Computed values

Sr6SiGeN6 [R3] by PBEsol (remark: doubtful: the gap is so narrow that the bands may be inverted) -> effective mass of electrons 1.31 m_e
Ag2GeS2Te [Imm2], (100) face, film thickness 8.3 Å by r2SCAN -> valence band maximum below the vacuum level 5.65 eV
rock-salt gallium telluride, Se(Te) defect, 1/16 substitution by PBEsol -> DOS near EF (about ±0.4 eV) 0.375 states/eV per atom
HPbSeBr [C2/m], I(Br) defect, 1/6 substitution by SevenNet-l3i5 (machine-learned potential) (remark: doubtful: it includes the strain energy of another functional's geometry) -> energy of substitution 0.37 eV
CoPt3Ni4 [C2] by HSE06 -> net magnetic moment μ 0.87 μB/atom
MgCdO2 [Pmmn], V(O)^{0} defect (next to 4 Cd and 2 Mg), supercell size: 32 atoms, reference: pure elements by r²SCAN+D3(BJ) (remark: doubtful: it includes the strain energy of another functional's geometry) -> defect formation energy 4.07 eV
Fe5Si [P4/mmm] by HSEsol -> net magnetic moment μ 2.22 μB/atom
PtPd6Ag [Fm-3m], Fe substituting for Pd, 1 in 24 by HSE06 -> degree of spin polarisation around EF -61.00 %, max. atomic spin moment ms 3.861 μB
Ba2Ag3Al4Sn [P-4m2] by HSE06 -> DOS near EF (about ±0.4 eV) 0.461 states/eV per atom
Sc5SbSe4 [C2/m], Te(Se) defect (site 1 of 2), 1/12 substitution by r²SCAN+D3(BJ)+SOC -> DOS near EF (about ±0.4 eV) 0.566 states/eV per atom
Sc5TiAs6 [C2/m], neutral As vacancy (site 1 of 2), 36-atom cell by r²SCAN+SOC -> DOS near EF (about ±0.4 eV) 0.366 states/eV per atom
ScPd4Ga2Al [R-3m], (10-10) face, film thickness 5.1 Å by PBEsol -> surface energy σ 1.38 J/m2
RbYTlInI6 [R3] by PET-MAD-S 1.6 (machine-learned potential) -> heat of formation -1.39 eV/atom
VPtB [Cmcm], (100) face, film thickness 9.3 Å by SOGGA -> E_vac − EF 4.81 eV
NiAu5Cu6 [Cmmm] by PBEsol -> K0 176 GPa
Hf3Se4 [P-1] by PET-MAD-S 1.6 (machine-learned potential) -> cell volume per atom 21.9 Å3/atom
AgSnCrSe3 [Cmcm], (010) face, film thickness 21.5 Å by PBEsol -> average distance from each atom to its closest neighbor 2.538 Å, slab thickness between the outermost nuclei 19.65 Å, shortest interatomic distance 2.418 Å
Ga6SbAs5 [P31m], (10-10) surface, 12.1 Å film by r2SCAN -> conduction band minimum below the vacuum level 3.84 eV
Y2Mo2Ge2C, (100)-oriented slab, ~9 Å thick, indexed on the ordered crystal's axes by BEEF-vdW -> E_vac − EF 3.69 eV
Mn2AlCoC4 [C2] by HSE06 -> calculated bandgap energy 0.00 eV
Sc3Pt4In [R-3m] by PET-OMat-S (machine-learned potential) (remark: without LO-TO splitting) -> highest phonon wavenumber at q = 0 (without LO–TO splitting) 252 cm^-1
Sc2SbTe [P6_3/mmc], (11-20) face, film thickness 4.1 Å by PBEsol -> DOS near EF (about ±0.2 eV) 0.851 states/eV per atom
RaS2 [C2/c], (010) face, film thickness 9.6 Å by optB86b-vdW (remark: doubtful: it includes the strain energy of another functional's geometry) -> surface energy σ 0.68 J/m2
Ca4IrO6 [R-3c], Cr(Ir) defect, 1/4 substitution by r2SCAN (remark: doubtful: the moment doesn't fit the electron count, so bands are partly filled on this k-mesh) -> total magnetization of the cell 6.734 μB, max. atomic spin moment ms 2.422 μB
Cu10Sn5Te13I2 [Cm], intermediate pair configuration by LDA (remark: doubtful: the average over energy may be far from the value at the Fermi level itself, and can even change the other way) -> DOS near EF (about ±0.4 eV) 0.232 states/eV per atom
W6Fe7 mu phase, (10-11) face, film thickness 4.0 Å by PBEsol -> E_vac − EF 4.53 eV
SrHfSb2 [R-3m], (11-20) face, film thickness 8.4 Å by PET-OMat-S (machine-learned potential) -> surface energy σ 0.64 J/m2
NaN3 [C2/m] by PBEsol -> effective mass of electrons 1.09 m_e
MoNi3 [P6_3/mmc], Mo(Ni)^{0} defect, 24-atom supercell, Ni-rich conditions by r2SCAN -> defect formation energy 0.27 eV
Heusler VCo2Ga, Zn(Co) defect, 1/16 substitution by PBEsol -> lattice parameter a 5.703 Å, doped-site bond distance d_avg, averaged over the 8 nearest neighbours 2.519 Å, volume change per atom 1.025 %
YPd2Si2 [I4/mmm], (100) face, film thickness 8.2 Å by r2SCAN (remark: doubtful) -> DOS near EF (about ±0.2 eV) 0.539 states/eV per atom
RhSn [P6_3/mmc], (10-10) face, film thickness 10.1 Å by LDA (remark: doubtful) -> DOS near EF (about ±0.2 eV) 0.321 states/eV per atom